Computed values

Within r²SCAN, LaMn [Pm-3m] is found to have a magnetization M of 1.95 μB/atom.
Li2Mn2GaTe5 [C2/m] was studied in r²SCAN, where its magnetization M equals 0.00 μB/atom.
Within GGA-PBE, La2Pt3Bi [R-3m] is found to have a magnetization M of 0.00 μB/atom.
LaFeIrSi2 [I-4m2] was studied in r²SCAN, where its magnetization M equals 0.00 μB/atom.
TiVAs2 [P-3m1] was studied in r²SCAN, where its magnetization M equals 0.00 μB/atom.
Within r²SCANh, ordered MgSe0.2S0.8 [R3m] is found to have a magnetization M of 0.00 μB/atom.
Within HSE, CsKCoO3 [P2_1/m] is found to have a magnetization M of 0.00 μB/atom.
Within r²SCAN, K2CrCl4 [P2_1/c] is found to have a magnetization M of 0.00 μB/atom.